DFT results

formula & space group & system & functional & result \\
\hline
SrFeCoSi$_2$ & I-4m2 & +2.25% biaxial strain in the (001) plane, other dimensions held & PBEsol & N(E) within ~0.2 eV of E$_F$ 0.591 states/eV per atom; strain energy 14.06 meV/atom; average in-plane stress (σ$_{xx}$ + σ$_{yy}$)/2 (tensile > 0) 5.987 GPa \\
Mo & - & +3% uniaxial strain along [001], other dimensions held & HSE12s & N(E) within ~0.2 eV of E$_F$ 0.459 states/eV per atom; average electron speed at the Fermi level 9.215 10⁵ m/s \\
WRuIr$_2$ & I-4m2 & on the lattice of WRuNi2 & HSE06 & N(E) within ~0.2 eV of E$_F$ 0.436 states/eV per atom; average electron speed at the Fermi level 6.630 10⁵ m/s \\
ScZrRuPt & F-43m & +2% biaxial strain in the (001) plane, other dimensions held & BLYP & N(E) within ~0.2 eV of E$_F$ 0.785 states/eV per atom; average electron speed at the Fermi level 4.286 10⁵ m/s; strain energy 12.23 meV/atom; average in-plane stress (σ$_{xx}$ + σ$_{yy}$)/2 (tensile > 0) 5.270 GPa \\
Sc$_2$HfIr$_2$ & P-3m1 & +2.25% uniaxial strain along [11-20] & HSE12s & N(E) within ~0.2 eV of E$_F$ 0.556 states/eV per atom; strain energy 4.156 meV/atom; applied uniaxial stress (σ > 0 for tension) 2.962 GPa \\
Mo4GeSn3 & P-43m & - & r2SCAN & N(E) within ~0.2 eV of E$_F$ 0.220 states/eV per atom; spin polarization near the Fermi level 13.26 %; largest local spin magnetic moment μ$_{spin}$ 1.901 μ_B \\
CsNaCd2Sb2 & P-3m1 & - & WC & N(E) within ~0.2 eV of E$_F$ 0.078 states/eV per atom \\
Ca$_2$Au & Cmce & +0.5% uniaxial strain along [100] & BLYP & N(E) within ~0.2 eV of E$_F$ 0.834 states/eV per atom \\
V4FeMo3 & Fmmm & - & r2SCAN+rVV10 & N(E) within ~0.2 eV of E$_F$ 0.668 states/eV per atom \\
ordered ZrCuGe$_{0.5}$Si$_{0.5}$Sb & P-4m2 & - & HSE06 & N(E) within ~0.2 eV of E$_F$ 0.123 states/eV per atom \\
L12 TiAl3 & Pm-3m & - & HSE06 & N(E) within ~0.2 eV of E$_F$ 0.492 states/eV per atom; average electron speed at the Fermi level 5.861 10⁵ m/s \\
MnCdSe$_2$ & R-3m & - & optPBE-vdW & N(E) within ~0.2 eV of E$_F$ 0.454 states/eV per atom; average electron speed at the Fermi level 2.959 10⁵ m/s; spin polarization near the Fermi level -24.32 %; largest local spin magnetic moment μ$_{spin}$ 2.959 μ_B \\
Pt$_3$Cu & P4/mmm & on the lattice of Au3Cu & WC+SOC & N(E) within ~0.2 eV of E$_F$ 1.490 states/eV per atom; average electron speed at the Fermi level 2.562 10⁵ m/s \\
Ta4GeSiN2 & P-6m2 & - & HISS+SOC & N(E) within ~0.2 eV of E$_F$ 0.342 states/eV per atom \\
Ca$_3$GaO & Pm-3m & +0.8% biaxial strain in the (001) plane & LDA & N(E) within ~0.2 eV of E$_F$ 0.775 states/eV per atom \\
L12 TaIr$_3$ & Pm-3m & at 2 GPa & rSCAN & N(E) within ~0.2 eV of E$_F$ 0.312 states/eV per atom; average electron speed at the Fermi level 6.672 10⁵ m/s \\